Calculated properties

At the PBEsol ΔSCF on r2SCAN+rVV10 geometries level, a surface Ru atom (bonded to 9 Ru, and to W of the adsorbate; 0.1 Å above the adsorbate-free surface's top heavy atom) beside reacted WCl6 (split into Cl4W (on Ru) and 2 × Cl (on Ru)) on clean Ru(0001) (coverage 0.99 per nm²) (remark: its lab check passed, but had no case like this; other products may be lower) shows a core-level Ru 3d5/2 binding energy (from the Fermi level, calibrated to one measured line) of 279.88 eV and a core-level Ru 3d5/2 binding-energy shift (relative to the substrate's own line) of -0.11 eV.